NaO in P$\bar{6}$2m, No. 189, -0.8% biaxial strain parallel to (11$\bar{2}$0); GGA-PBE; lowest optical phonon at the zone centre (negative if imaginary): 142.5 cm⁻¹; mean electronic relative permittivity: 2.476; long-wavelength refractive index (mean over directions): 1.573
ZrTiO$_4$ in I$\bar{4}$m2, No. 119, +1% biaxial strain parallel to (001); DFT-LDA (remark: doubtful); lowest optical phonon at the zone centre (negative if imaginary): -142.3 cm⁻¹